First-principles data

r2SCAN with semicore states run on amorphous In-Ga-Zn oxide (In:Ga:Zn = 2:2:1), O atom (bonded to 1 In and 2 Zn at 1.87 to 2.02 Å), defect-free, quenched sample 1 (remark: such values missed their lab check; a learned potential made the glass) finished: quadrupole coupling C_Q of ¹⁷O = 5.63 MHz